DFT results

compound & case & method & remark & common logarithm of the net per-site reaction rate in s⁻¹ at 150 °C, competition from other reactions ignored & common logarithm of the net per-site reaction rate in s⁻¹ at 250 °C, competition from other reactions ignored & common logarithm of the net per-site reaction rate in s⁻¹ at 350 °C, competition from other reactions ignored \\
\hline
amorphous SiO₂ with 4.1 OH/nm² & reaction O-H* + Ru(EtCp)2 → O-Ru(EtCp)* + EtCpH (Ru(EtCp)2 = bis(ethylcyclopentadienyl)ruthenium) at a full inhibitor layer of butyl(dimethylamino)dimethylsilane (bound by SiMe2(nBu)(NMe2) + H* → SiC6H15* + C2H7N; 2.1 per nm²), less one molecule per cell,, surface cell area 1.45 nm², p = 10 Pa & transition-state theory on ωB97M-V//r2SCAN+rVV10 & not checked against measurements; an unconfirmed saddle; one patch of a glass that a learned potential made; the separated products may be too high; the slab has a lower form; with estimated vibrations & -20.9 & -16.6 & -13.7 \\